First-principles data

According to GGA-PBE, a SrAl$_4$(100) slab (I4/mmm) (6.7-Å-thick slab) has a mean distance to the nearest neighbour of 2.830 Å, a distance between the film's outermost nuclei of 4.783 Å and a shortest distance between two atoms of 2.646 Å.
According to GGA-PBE, a PdNiSi$_2$(010) slab (Pmn2$_1$) (10.9-Å-thick slab) has a mean distance to the nearest neighbour of 2.352 Å, a distance between the film's outermost nuclei of 9.637 Å and a shortest distance between two atoms of 2.272 Å.
According to GGA-PBE, a TiNbSi$_4$(010) slab (Amm2) (3.6-Å-thick slab) has a mean distance to the nearest neighbour of 2.467 Å, a distance between the film's outermost nuclei of 3.333 Å and a shortest distance between two atoms of 2.363 Å.
At the GGA-PBEsol level, a fcc Cu(110) slab (6.3-Å-thick slab) shows a mean distance to the nearest neighbour of 2.456 Å, a distance between the film's outermost nuclei of 4.887 Å and a shortest distance between two atoms of 2.444 Å.
According to GGA-PBEsol, a C14 Mg$_2$Y(10-10) slab (5.2-Å-thick slab) has a mean distance to the nearest neighbour of 3.063 Å, a distance between the film's outermost nuclei of 3.794 Å and a shortest distance between two atoms of 2.883 Å.
At the GGA-PBEsol level, a Ti$_2$AgCu(110) slab (P4mm) (8.9-Å-thick slab) shows a mean distance to the nearest neighbour of 2.595 Å, a distance between the film's outermost nuclei of 6.740 Å and a shortest distance between two atoms of 2.482 Å.
At the PBE+D3(BJ) level, a 2D sheet of TiSnS$_4$ (P2/m) (thickness of 2 layers) shows a mean distance to the nearest neighbour of 2.465 Å, a height between the outermost atoms of 8.606 Å and a mean spacing of the layers of 5.678 Å.
According to GGA-PBEsol, a Li$_2$GeO$_3$(100) slab (Cmc2$_1$) (14.4-Å-thick slab) has a mean distance to the nearest neighbour of 1.801 Å, a distance between the film's outermost nuclei of 12.75 Å and a shortest distance between two atoms of 1.716 Å.
At the GGA-PBEsol level, a Ga$_3$As$_2$Sb(100) slab (Imm2) (6.2-Å-thick slab) shows a mean distance to the nearest neighbour of 2.490 Å, a distance between the film's outermost nuclei of 4.787 Å and a shortest distance between two atoms of 2.443 Å.
At the GGA-PBE level, a PtNiGeSi(010) slab (P2$_1$/m) (5.4-Å-thick slab) shows a mean distance to the nearest neighbour of 2.326 Å, a distance between the film's outermost nuclei of 3.713 Å and a shortest distance between two atoms of 2.237 Å.
At the GGA-PBEsol level, a (111) film of TiPt3 (about 9 Å thick, with Pd for the outermost Pt) shows a mean distance to the nearest neighbour of 2.605 Å, a height between the outermost atoms of 6.748 Å and a distance from a replaced site to the nearest atom of the rest of the film of 2.600 Å.
According to PBE+D3(BJ), a 2D sheet of Hf$_3$TiSe$_8$ (C2/m) (thickness of 2 layers) (remark: doubtful: the cells may differ in a second way, such as a distortion that only some of them made, so their differences needn't come from the stated change) has a mean distance to the nearest neighbour of 2.588 Å.
At the GGA-PBE level, the (11-20) surface of ScTaPd2Sn2 (R3m) (6.7 Å film) shows a mean distance to the nearest neighbour of 2.676 Å, a distance between the film's outermost nuclei of 4.879 Å and a shortest distance between two atoms of 2.592 Å.
According to GGA-PBE, a Hg$_2$SSe(10-10) slab (P6$_3$mc) (3.8-Å-thick slab) has a mean distance to the nearest neighbour of 2.537 Å, a distance between the film's outermost nuclei of 2.830 Å and a shortest distance between two atoms of 2.494 Å.
According to GGA-PBE, a HfSnO$_4$(010) slab (Cmmm) (6.9-Å-thick slab) has a mean distance to the nearest neighbour of 2.006 Å, a distance between the film's outermost nuclei of 6.486 Å and a shortest distance between two atoms of 1.939 Å.
At the GGA-PBEsol level, a TaNbW$_2$Mo$_2$(010) slab (Amm2) (6.8-Å-thick slab) shows a mean distance to the nearest neighbour of 2.707 Å, a distance between the film's outermost nuclei of 4.645 Å and a shortest distance between two atoms of 2.672 Å.